[MACE-MPA-0 (machine-learned potential)] Al5PtMg [P4/mmm]: isotropic shear modulus μ (Hill approximation) = 32.92 GPa, Hill-averaged Young's modulus = 88.40 GPa, C11 = 164.4 GPa, C12 = 49.63 GPa, C13 = 78.64 GPa, C33 = 107.0 GPa
[DFT (PBEsol)] silver iodide [Fm-3m]: Hill-averaged Poisson ratio = 0.365, longitudinal wave speed cL in a polycrystal = 3.004 km/s, aggregate shear-wave velocity VS = 1.385 km/s, Debye temperature derived from elastic moduli = 155.2 K; vs observed: AgI (B3, F-43m): longitudinal speed of sound 2.28 km/s (polycrystal); AgI (phase not stated): transverse speed of sound 0.88 km/s (298 K); AgI (zincblende, F-43m): Debye temperature 134 K; AgI (β, P63mc): Poisson's ratio 0.4
[DFT (PBEsol)] Sc2InYN4 [P4mm] (remark: without LO-TO splitting): top zone-centre optical mode = 607 cm-1
[hybrid DFT (HSE06)] CrB-type yttrium monosilicide, +1.5% biaxial strain in the (100) plane: computed energy band gap = 0.00 eV; vs observed: unstrained YSi (Cmcm): band gap 0 eV (metallic, no gap)
[MACE-MPA-0 (machine-learned potential)] In2GaZnAu4Ba2 [C222]: cell volume per atom = 25.5 Å3/atom
[hybrid DFT (HSE06)] AgPdYGe2 [I-4m2]: density of electronic states g(E) within roughly 0.2 eV on either side of the Fermi level = 0.264 states/eV per atom, isotropic shear modulus μ (Hill approximation) = 42.91 GPa, Hill-averaged Young's modulus = 113.8 GPa, C11 = 153.9 GPa, C12 = 72.99 GPa, C13 = 89.12 GPa
[DFT (LDA)] SnPd [P6_3/mmc]: computed energy band gap = 0.00 eV; vs observed: SnPd (B31, Pnma): band gap 0 eV (a metal, no gap)
[PET-OMAD-S (machine-learned potential)] BaCaTe2 [R-3m]: C44 = 27.74 GPa, Hill-averaged Poisson ratio = 0.255, longitudinal wave speed cL in a polycrystal = 3.485 km/s, aggregate shear-wave velocity VS = 1.997 km/s, Debye temperature derived from elastic moduli = 199.6 K